Simulation summary

V5Al intermetallic (space group Cmmm, No. 65), (100) slab, 4.3 Å thick
functional: r2SCAN+D3(BJ)-ATM
γ_surf: 2.79 J/m²

Cd5S3Se2 (space group C2), neutral S interstitial, 30-atom cell, from the pure elements
functional: r2SCAN+D3(BJ)
energy of formation: 1.39 eV